When an H atom (of a hydroxyl; nearest O at 0.981 and 1.92 Å; its O has In at 2.19 Å (which has 6 O), In at 2.27 Å (5 O)) at interstitial H (charge -1; as a hydroxyl; nearest metals Ga at 2.4 Å, In at 2.5 Å, In at 2.7 Å, In at 2.9 Å and In at 3.1 Å) in amorphous InGaZnO4 is calculated with HSE06 on r2SCAN geometries (remark: such values missed their lab check, which had only other elements; a learned potential made the glass; metals trap two of the electrons, and in HSE06 such forms are almost never as stable as charge +1; includes a lasting rearrangement of the glass), the ²H quadrupole coupling constant C_Q is 0.248 MHz and the asymmetry parameter η of the electric field gradient tensor is 0.05.
We ran r2SCAN+rVV10 on rescaled rev-vdW-DF2 geometries on Br_Si in TaSi2(10-12) (Si termination, depth 4.2 Å) (remark: the same calculation in rev-vdW-DF2 missed its lab check on pure metals) and found that its formation energy of substitutional Br on the Si site relative to HBr(g) − 1/2 H2(g) and Si(s) is 3.65 eV.
When the reaction [CHO2]* + Ru(EtCp)2 → EtCp* + [CHO2]Ru(EtCp) (Ru(EtCp)2 = bis(ethylcyclopentadienyl)ruthenium) at a full inhibitor layer of HCOOH (bound by HCOOH + OH* → CHO2* + H2O; 1.4 per nm²) on methyl-terminated amorphous SiO2 with residual OH (2.8 Si-CH3 and 1.4 OH per nm²), a model of SiOCH (1.45 nm² slab cell, gas phase at 10 Pa) is calculated with transition-state theory on rev-vdW-DF2//r2SCAN+rVV10 (remark: not checked against measurements; from a constrained structure, not a true saddle; one patch of a glass that a learned potential made; the slab may have a lower form; with estimated vibrations), the log10 of the site-normalized net reaction rate in s⁻¹ at 150 °C, with competing channels neglected is -33.3, the log10 of the site-normalized net reaction rate in s⁻¹ at 250 °C, with competing channels neglected is -27.2 and the log10 of the site-normalized net reaction rate in s⁻¹ at 350 °C, with competing channels neglected is -23.0.
We ran rev-vdW-DF2//r2SCAN+rVV10 on the reaction SnH4(g) → SnH3* + H* (dissociative adsorption) at neighbouring atoms of two dimers in one row (bare Ge and bare Ge) on 2×1-reconstructed clean Si(001) (surface supercell of 2.36 nm²) (remark: not checked against measurements; a state with two lone dangling bonds may have a lower, spin-polarized form) and found that its reaction energy ΔE, separated reactants → product is -1.40 eV.
We ran r2SCAN + SOC + Boltzmann transport with a constant relaxation time on La4MgIr (space group F-43m, No. 216) (at the r2SCAN equilibrium geometry) (remark: the same calculation in r2SCAN missed its lab check on Hall coefficients for a constant mean free path) and found that its low-field ordinary Hall constant at 295 K (positive if hole-like) is -19.2 ×10⁻¹⁰ m³/C.
We ran B2GP-PLYP-D3(BJ)//ωB97X-D3(BJ) on the gas-phase dissociative ionization e⁻ + Zr(MeCp)2(OMe) → Zr(MeCp)(OMe) + MeCp⁺ + 2 e⁻ (remark: not checked against measurements; a ground state's spin is unsure) and found that its thermodynamic threshold energy at 0 K is 12.47 eV.
When an interstitial atom of C sitting inside the free-standing InSe monolayer is calculated with r2SCAN+rVV10, the stable charge state at midgap Fermi level is 0.00 e.
We ran r2SCAN-D4/SMD//B3LYP-D4 on the reaction H3PO4 + Si(OH)3(OS(O)2(OH)) → Si(OH)3(OP(O)(OH)2) + H2SO4 in aqueous solution (undissociated solutes at 1 mol L⁻¹ in pure water, no explicit solvent molecules) (remark: checked against only a few measurements) and found that its free energy of reaction ΔG_r (T = 25 °C) is -6.7 kJ/mol.
When Fe_i–Al_Si in Si (charge 0, spin 3/2, about Cs symmetry, nucleus: Si with 4 Si at 2.32 to 2.35 Å, 4.82 Å from the atom with the most spin) is calculated with DD-PBE0 on HSE06 geometries (remark: the isotropic part lacks core polarization), the ²⁹Si isotropic hyperfine coupling constant is -8.57 MHz and the axial component b of the ²⁹Si hyperfine tensor (A∥ = a + 2b) is -1.82 MHz.
When the gas-phase dissociative electron attachment e⁻ + ScCl2Br → ScCl2⁻ + Br is calculated with CCSD(T)//ωB97X-D3(BJ) (remark: not checked against measurements; spin-contaminated), the thermodynamic threshold energy at 0 K is 3.01 eV.
We ran r2SCAN ΔSCF on r2SCAN+rVV10 geometries on a Si atom (in ISi; bonded to I, and to O and Ru of the surface) of reacted SiI4 (split into ISi (on O and Ru) and 3 × I (on Ru)) on O(2×2)/Ru(0001) surface with hcp-site O at 1/4 ML coverage (adsorbate coverage of 0.99 per nm²) (remark: its lab check passed, but had no case like this; other products may be lower) and found that its binding energy E_b of the silicon 2p3/2 level with respect to the Fermi energy after calibration to one experimental line is 100.21 eV.
When the reaction [C8H17O3P]H* + MoCl5 → [C8H17O3P]MoCl4* + HCl at a full inhibitor layer of octylphosphonic acid (bound by OctPO3H2 + NH2* → PC8H18O3* + NH3; 4.3 per nm²) on a-Si3N4 with 4.3 NH2/nm² and 4.3 NH/nm² (1.16 nm² slab cell, gas phase at 10 Pa) is calculated with transition-state theory on optB88-vdW//r2SCAN+rVV10 (remark: not checked against measurements; a chelated product may be lower; from a constrained structure, not a true saddle; its edge-sharing tetrahedra may be unusually reactive; one patch of a glass that a learned potential made; the products lie above the transition state; the slab has a lower form; with estimated vibrations), the log10 of the site-normalized net reaction rate in s⁻¹ at 250 °C, with competing channels neglected is -19.1, the log10 of the site-normalized net reaction rate in s⁻¹ at 400 °C, with competing channels neglected is -15.3 and the log10 of the site-normalized net reaction rate in s⁻¹ at 550 °C, with competing channels neglected is -12.9.
When the aqueous cleavage of the Si-B bond of SiH2(OH)-BH3⁻ (a cluster model of boron-doped silicon) by HF2⁻ (3 further explicit waters, etchant at 1 mol/L, direct path with no adduct) is calculated with ωB97M-V/SMD//B3LYP-D4 (remark: this method missed its lab check; continuum solvation is poor at so high a charge), the effective activation Gibbs energy at 25 °C (maximum rise above the lowest preceding minimum, reactants included) is 117.1 kJ/mol, the log10 of the reaction rate per bond in 1/s from the Eyring equation at 25 °C with 1 M etchant is -7.7 and the log k_2 (Eyring, per bond, k_2 in M⁻¹ s⁻¹, 25 °C, infinite dilution) is -7.7.
When the gas-phase protolysis Co(tmeda)Cl2 + HI → Co(tmeda)ClI + HCl (tmeda: tetramethylethylenediamine) is calculated with r2SCAN-D4//ωB97X-D3(BJ) (remark: the same calculation in ωB97M-V missed its lab check on activation energies), the ΔH‡ for the quartet channel at T = 298 K referenced to the isolated reactants is -10.5 kJ/mol.
When the F_i defect in HfN (space group Fm-3m, No. 225) (energetically preferred site, F with 4 Hf and 4 N neighbors, HF as the F source, H2 released) is calculated with r2SCAN+rVV10 on rescaled r2SCAN geometries (remark: not checked against measurements), the energy of solution ΔE_sol (ZPE not included) is 2.81 eV and the zero-point-corrected dissolution energy (zero-point term from r²SCAN) is 2.80 eV.
When the Pd_Hf defect in monoclinic HfO2 (space group P21/c, No. 14) (μ_tot(q = -2) = 0 μB, μ_tot(q = -3) = 1 μB) is calculated with DD-r2SCAN (remark: such values missed their lab check), the vertical photoluminescence energy for electron capture at charge -2 is 0.48 eV and the vertical excitation energy from the defect level to the CBM, initial charge state -3 is 3.24 eV.
We ran PBE0-D3(BJ)//ωB97X-D3(BJ) on the reactant complex of the gas-phase oxidative addition Ir(C2H4)Cp + H2O → IrH(C2H4)Cp(OH) (spin-zero state) (remark: not checked against measurements) and found that its relative enthalpy at 298 K (vs. separated reactants) is -58.4 kJ/mol.
When Al3Ta growth on the Al-terminated Al3Ta(110) surface by thermal ALD with sequential pulses of Ta(N(CH3)2)5 and then AlH(CH3)2 (doses: 10 Pa for 2 s then 100 Pa for 10 s, with 5 s purges) is calculated with a mean-field microkinetic model on rev-vdW-DF2 (worse than guessing on published processes) (remark: this model missed its lab check; the model has no sink for the precursor's carbon, so any that stays limits growth; no growth of Al3Ta, with solid AlN favoured; that may be false, as this functional puts deposition too far uphill), the net Al GPC at 100 °C is 0.00 atoms/nm² and the net Ta GPC at 100 °C is 0.00 atoms/nm².
When the reaction HF(g) → F(surface) + 1/2 H2(g) on initially bare NiAl(110), after adsorbing 4.3 F per nm² (0.92 nm² cell) is calculated with rev-vdW-DF2//r2SCAN+rVV10 (remark: r2SCAN+rVV10 missed its lab check; a rebuilt layer, which a real surface needn't reach), the mean differential reaction energy over the range from zero to this coverage is -1.23 eV.
When the Pt_Ti defect in anatase (TiO2) is calculated with r²SCAN, the r_min(Pt–O), charge state q = +4 is 1.91 Å, the distance of the Pt atom from the lattice site, charge +4 is 0.01 Å, the r_min(Pt–O), charge state q = +3 is 1.92 Å, the distance of the Pt atom from the lattice site, charge +3 is 0.01 Å, the r_min(Pt–O), charge state q = +2 is 1.90 Å and the distance of the Pt atom from the lattice site, charge +2 is 0.07 Å.
When the reaction CH3NHCH2CH2N(CH3)CH3* → CH3N(CH3)CH2CH2NCH3* + H* on Si-terminated CoSi2(111) is calculated with rev-vdW-DF2 (remark: not checked against measurements), the reaction energy relative to isolated adsorbed species, without coadsorbate interactions is -0.19 eV.
When the reaction Y-O + H2O → Y-OH + H-O of one molecule with one Y-O bond in amorphous Y2Si2O7 network (for one 2.32 Å bond chosen for a low-energy transition state, attacked Y bonded to 8 O, leaving O bonded to 1 Si and 2 Y at 100° and 163° to that bond) is calculated with transition-state theory on r2SCAN+rVV10 (remark: not checked against measurements; a learned potential made the glass; other bonds change too; the search is unsure in glasses with a metal; the attacked bond doesn't fully break; no tunnelling or back reaction), the log10 of the rate constant in s⁻¹ from the pre-reaction complex at 400 °C is 8.9, the log10 of the reaction rate per bond in s⁻¹ at 400 °C, in equilibrium with the gas at 1 bar is 8.9, the log10 of the rate constant in s⁻¹ from the pre-reaction complex at 900 °C is 10.6 and the log10 of the reaction rate per bond in s⁻¹ at 900 °C, in equilibrium with the gas at 1 bar is 9.2.
We ran LAK on r2SCAN geometries on an O atom (bonded to 1 Ga and 3 Zn; 3.95 Å from the defect) at an O vacancy holding one H (charge -1; as H on metal; the missing O was bonded to 2 Ga and 2 Zn; nearest metals Ga at 1.3 Å, Zn at 1.8 Å, Zn at 2.0 Å, Zn at 3.1 Å and Ga at 3.6 Å) in amorphous oxide with a metal composition of In:Ga:Zn = 1:3:6 (remark: such values missed their lab check; a learned potential made the glass; metals trap two of the electrons, and in HSE06 such forms are almost never as stable as charge +1; includes a lasting rearrangement of the glass) and found that its ¹⁷O quadrupolar coupling constant C_Q is -2.47 MHz.
When H_i–H_i in θ-Al2O3 (energetically preferred configuration in each charge state) is calculated with r²SCAN (remark: the pair may not be bound; not checked against measurements), the minimum eigenvalue of the elastic dipole tensor P(q = -2), electron chemical potential at the VBM (positive for a defect that expands the host) is 4.8 eV, the middle eigenvalue of the elastic dipole tensor, charge state -2, E_F at the valence band maximum (positive for lattice expansion) is 11.3 eV and the P_1 in the -2 charge state for E_F = E_v (elastic dipole principal values ordered P_1 ≥ P_2 ≥ P_3, positive for dilatation of the crystal) is 26.1 eV.